Q: What does r2SCAN+rVV10 give for the reaction Mo(NMe2)4 → Mo(NMe2)3* + NMe2* (opening one of the surface's Si-Si bonds; Mo(NMe2)4 = tetrakis(dimethylamido)molybdenum) on H-capped silicon (100)-(2×1) surface, one H on each atom of the dimers (1.18 nm² of surface per supercell) (remark: not checked against measurements)?
A: The final-state energy with products adsorbed, relative to reactants at infinite separation is -0.50 eV.

Task: estimate the rev-vdW-DF2 result for RuH(PF3)4* dissociation to Ru(PF3)4* + H* over the Ru/Si-terminated CsCl-type RuSi(110) slab (remark: this method puts whole depositions too far uphill).
Answer: ΔE_rxn (species adsorbed separately) -0.63 eV

Q: What does optB88-vdW//rev-vdW-DF2 give for CH3CNHCH* → CH3CNHC* + H* on Ru(0001) (remark: not checked against measurements)?
A: The ΔE_rxn (species adsorbed separately) is -0.12 eV.

Q: What does RPBE//rev-vdW-DF2 give for the reaction AlH2Br* → AlH2* + Br* on Mo(110) (remark: this method puts whole depositions too far uphill)?
A: The ΔE_rxn (species adsorbed separately) is -0.13 eV.

Task: estimate the optB88-vdW//r2SCAN+rVV10 result for the reaction BuSH → SBu* + H* (by S-H scission; BuSH = butanethiol) on bare Rh(111) (0.99 nm² cell) (remark: not checked against measurements; its electronic state is in doubt; r2SCAN+rVV10's magnetism here may be an artefact).
Answer: reaction energy with the products still adsorbed and the surface annealed, referenced to the separated reactants -2.62 eV

Q: What does r2SCAN+rVV10//rev-vdW-DF2 give for *Al(C2H5)F → *AlF + *C2H5 on the Al-terminated (110) facet of Al3Ta (remark: this method puts whole depositions too far uphill)?
A: The ΔE_rxn (species adsorbed separately) is 0.99 eV.

Q: What does rev-vdW-DF2//r2SCAN+rVV10 give for the reaction MoOCl4 → MoOCl3* + Cl* on pristine Ta(110) (1.23 nm² of surface per supercell) (remark: not checked against measurements; other bonds change too)?
A: The reaction energy with the products still adsorbed and the surface annealed, referenced to the separated reactants is -8.72 eV.

Task: estimate the r2SCAN+rVV10//rev-vdW-DF2 result for SiBr3Cl* → SiBr3* + Cl* on the Si-terminated NbSi2(10-12) surface (remark: not checked against measurements).
Answer: ΔE_rxn (species adsorbed separately) -1.32 eV

Q: What does r2SCAN+rVV10 give for the reaction N-H* + Ru(tmm)(CO)3 → N-Ru(CO)3(tmm·H)* (Ru(tmm)(CO)3 = tricarbonyl(trimethylenemethane)ruthenium) at a full inhibitor layer of CF3COOH (bound by CF3COOH + NH2* → C2O2F3* + NH3; 3.4 per nm²) on amorphous Si3N4 with 4.3 NH2 and 4.3 NH per nm² (1.16 nm² cell) (remark: not checked against measurements; its edge-sharing tetrahedra may be unusually reactive; one patch of a glass that a learned potential made; the slab has a lower form)?
A: The final-state energy with products adsorbed, relative to reactants at infinite separation is 0.62 eV.

Q: What does optB88-vdW//rev-vdW-DF2 give for the reaction Hf(NH3)CpCl2* → Hf(NH3)CpCl* + Cl* on Hf/N-terminated HfN(100) (remark: this method puts whole depositions too far uphill; the program warned about an electronic state)?
A: The ΔE_rxn (species adsorbed separately) is -0.01 eV.

Task: estimate the optB88-vdW//r2SCAN+rVV10 result for the reaction EtOH → C2H5O* + H* (by C-H scission, with the H going to the surface's N; EtOH = ethanol) on bare TiN(100) surface (1.16 nm² of surface per supercell) (remark: not checked against measurements).
Answer: final-state energy with products adsorbed, relative to reactants at infinite separation 0.28 eV

Task: estimate the rev-vdW-DF2 result for the reaction Si(CH3)3(N(C(CH3)(NCH(CH3)2))(CH(CH3)2))* → iPr-amd* + Si(CH3)3* on Cu(111) (iPr-amd: N,N'-diisopropylacetamidinate) (remark: not checked against measurements).
Answer: ΔE_rxn (species adsorbed separately) -0.21 eV

Q: What does rev-vdW-DF2 give for the reaction Al(CH3)3* + RuCl4* → Al(CH3)3Cl* + RuCl3* on Al-terminated RuAl(100) (remark: this method puts whole depositions too far uphill; an adsorbate has partly split; a bond is so stretched that an adsorbate may be little more than its pieces)?
A: The ΔE_rxn (species adsorbed separately) is -0.15 eV.

Task: estimate the rev-vdW-DF2 result for the reaction HBr* → Br* + H* on Mo/N-terminated β-Mo2N(001) (remark: not checked against measurements).
Answer: ΔE_rxn (species adsorbed separately) -2.21 eV

Q: What does rev-vdW-DF2//r2SCAN+rVV10 give for the reaction O-H* + Mo(PhEt)2 → O-Mo(PhEt)(PhEt·H)* (Mo(PhEt)2 = bis(ethylbenzene)molybdenum) at a full inhibitor layer of acetic acid (bound by AcOH + OH* → C2H3O2* + H2O; 3.4 per nm²), less one molecule per cell, on non-crystalline SiO2 with 4.1 surface OH groups per square nanometer (1.45 nm² of surface per supercell) (remark: not checked against measurements; one patch of a glass that a learned potential made; the slab has a lower form)?
A: The final-state energy with products adsorbed, relative to reactants at infinite separation is 0.75 eV.

Task: estimate the r2SCAN+rVV10 result for the reaction HfCp2Cl2 → Hf(C5H5)2Cl* + Cl* (HfCp2Cl2 = dichlorobis(cyclopentadienyl)hafnium) on pristine Pt(111) (1.07 nm² of surface per supercell) (remark: not checked against measurements; its electronic state is in doubt).
Answer: reaction energy with the products still adsorbed and the surface annealed, referenced to the separated reactants -1.57 eV

Q: What does RPBE//rev-vdW-DF2 give for surface decomposition of CH3CH2CH2CH3* to CH3CH2CH2CH2* + H* on the Al termination of θ-CuAl2(001) (remark: not checked against measurements)?
A: The ΔE_rxn (species adsorbed separately) is 0.47 eV.

Q: What does r2SCAN+rVV10//rev-vdW-DF2 give for SiHCl* → SiCl* + H* on Ni(111) (remark: not checked against measurements)?
A: The ΔE_rxn (species adsorbed separately) is -0.61 eV.

Q: What does r2SCAN+rVV10//rev-vdW-DF2 give for CO* → C* + O* on the Al-terminated (110) surface of Al3Ti (remark: not checked against measurements)?
A: The ΔE_rxn (species adsorbed separately) is -1.33 eV.

Task: estimate the rev-vdW-DF2//r2SCAN+rVV10 result for the reaction O-H* + Hf(NMe2)4 → O-Hf(NMe2)3* + HNMe2 (Hf(NMe2)4 = tetrakis(dimethylamido)hafnium) at a full inhibitor layer of aniline (bound by aniline + OH* → C6H6N* + H2O; 4.3 per nm²) on non-crystalline InGaZnO4 with 6.9 surface OH groups per square nanometer (1.16 nm² of surface per supercell) (remark: not checked against measurements; may be too low, as electrons probably enter the slab's coarsely sampled conduction band; one patch of a glass that a learned potential made; the slab has a lower form).
Answer: final-state energy with products adsorbed, relative to reactants at infinite separation 2.05 eV and reaction energy including product desorption, relative to the separated reactants 1.37 eV

Task: estimate the r2SCAN+rVV10//rev-vdW-DF2 result for the surface reaction CH2NH* → CH2N* + H* on the Si-terminated MnP-type RhSi(011) surface (axes b < a < c) (remark: not checked against measurements).
Answer: ΔE_rxn (species adsorbed separately) 0.39 eV

Q: What does PBE0-D3(BJ) on r2SCAN+rVV10 geometries give for the reaction In-O + HF → In-F + H-O of one molecule with one In-O bond in amorphous In2O3 (at one 2.05 Å bond picked for a low product, with the attacked In bonded to 5 O, and the leaving O to 3 In at angles of 100° and 141° to the bond) (remark: the same calculation in r2SCAN+rVV10 missed its lab check on reaction energies; a learned potential made the glass; other bonds change too; the search is unsure in glasses with a metal; the molecule falls apart with no barrier; the attacked bond doesn't fully break)?
A: The reaction energy relative to the gas-phase molecule and the pristine glass (negative = exothermic) is -1.24 eV.

Q: What does optB88-vdW//rev-vdW-DF2 give for CH2C(CH2)OH* → CH2C(CH2)O* + H* on Ir(111) (remark: not checked against measurements)?
A: The ΔE_rxn (species adsorbed separately) is -0.38 eV.

Q: What does r2SCAN+rVV10//rev-vdW-DF2 give for the dissociation of adsorbed SiFI2 into adsorbed SiFI and I on the Co/Si-terminated CoSi(100) surface (remark: not checked against measurements; the slab's lower magnetic state isn't used)?
A: The ΔE_rxn (species adsorbed separately) is -0.07 eV.